DFT results

Cu substituting for Ru in RuNi7 (space group Fm-3m) (1 in 4) was studied in r2SCAN+rVV10, where its density of states within about 0.4 eV of the Fermi level equals 1.048 states/eV per atom, its spin polarisation near the Fermi level equals -60.87 %, its net spin moment of the cell equals 25.68 μB and its largest spin moment on one atom equals 1.443 μB.